DFT results

Q: What does r2SCAN give for ScTi2N3 in Immm?
A: The volume is 10.0 Å³/atom.